First-principles data

Crystal  Symmetry  Case  Theory  Remark  Result
ScAlO3  Pnma  -  DFT-HSE06  -  computed bandgap 6.66 eV
(As4S5)(S8)3  P1  -  r2SCAN+rVV10  -  E_f -0.02 eV atom⁻¹
Ni5PtZn2  P-4m2  (113) surface plane  DFT-r2SCAN  -  surface energy γ 1.93 J m⁻²
Cu3TaTe2Se2  F-43m  -  r2SCAN+rVV10  -  bulk elastic modulus 40 GPa
Sr2ThSi4O12  P4/nbm  -  DFT-PBEsol  -  mass per unit volume 4.55 g/cm³
CsThCuPo3  Cmcm  -  DFT-HSE06  -  computed lowest direct bandgap 1.53 eV; computed E_g (with SOC) 0.84 eV
3R-molybdenum ditelluride  R3m  -  optB86b-vdW  -  net spin moment 0.00 Bohr magnetons per atom
Ca2RhNbO6  P21/c  -  DFT-HSE06  -  computed lowest direct bandgap 2.74 eV; computed E_g (with SOC) 2.68 eV; mass per unit volume 5.32 g/cm³; formation energy with respect to competing phases -3 meV/atom
Mn2Fe6GeAs7  Pm  -  DFT-r2SCAN  -  net spin moment 0.18 Bohr magnetons per atom
K3GaSiO5  Pna21  -  DFT-r2SCAN  -  computed bandgap 4.02 eV
Cu2MgSiSe3S  Cm  -  r2SCANh  -  E_f -0.74 eV atom⁻¹
PrRhGe2  Cmcm  (110) surface plane  DFT-r2SCAN  -  surface energy γ 1.25 J m⁻²
Mn9Ag2Al5  P4/mmm  (001) surface plane  DFT-r2SCAN  -  surface energy γ 1.20 J m⁻²
NaLi2SF  P6_3/mmc  -  G0W0@r2SCAN  -  computed fundamental band gap from G₀W₀ 5.99 eV
BaMnO2  P3121  -  r2SCANh  -  computed lowest direct bandgap 2.58 eV; computed E_g (with SOC) 2.34 eV; mass per unit volume 5.42 g/cm³; formation energy with respect to competing phases -11 meV/atom
BaYPd3  Immm  -  DFT-r2SCAN  -  E_f -0.72 eV atom⁻¹
Na2Nb2As2O  I4/mmm  -  DFT-PBEsol  -  net spin moment 0.00 Bohr magnetons per atom
yttrium arsenate (YAsO4)  Cmcm  -  DFT-r2SCAN  -  E_f -2.51 eV atom⁻¹
Ta6Ga2Ge9As  C2  -  DFT-r2SCAN  -  formation energy with respect to competing phases 52 meV/atom
sulvanite-type copper vanadium telluride  -  -  DFT-r2SCAN  -  computed bandgap 0.75 eV
CdSc2Ga4TiO12  P-1  -  r2SCAN, of the electrons alone, at long wavelengths  -  optical birefringence 0.095; RI 2.022
Sr5LaAlHf3Ge2O18  Cm  (110) surface, against: GaN  HSE06, as a correction to r2SCAN  from the mean of two unlike faces  ionisation energy calculated with HSE06 6.88 eV; HSE06 electron affinity 0.47 eV
Cu6PtO8  C2/m  -  DFT-r2SCAN  -  net spin moment 0.01 Bohr magnetons per atom
Ti9V15O56  R3  -  r2SCAN+U  -  computed bandgap 0.09 eV
La2Nb2C3  P2_1/m  -  DFT-r2SCAN  -  computed bandgap 0.00 eV
EuIn31As31S  R3m  -  r2SCAN+rVV10  the magnetic order is undecided  maximum atomic magnetic moment μ_max 6.72 μ_B; net magnetization 0.04 T; energy gain of the FM state over the most stable alternative spin configuration -1 meV per magnetic atom
Co2PdPt2  Cmmm  (010) surface, slab: large  DFT-r2SCAN  -  adsorption energy E_ads of O at the r2SCAN level 1.44 eV
YbAlV2O8  C2/m  -  DFT-HSE06  -  atomic volume 12.5 Å^3/atom
Cs2NaGdHF5  P3m1  -  DFT-HSE06  -  computed bandgap 5.24 eV
Sb16Se21S3  P-1  -  the study of doping limits (r2SCAN+rVV10, against HSE06's band edges)  -  CBM energy minus n-type Fermi-level pinning energy 0.34 eV; lowest Fermi level attainable by p-type doping, referenced to the VBM 0.10 eV
Sc2InO  Cmcm  -  r2SCAN+rVV10  -  E_f -1.92 eV atom⁻¹
BaCu6Si2  Cmcm  -  DFT-r2SCAN  -  net spin moment 0.00 Bohr magnetons per atom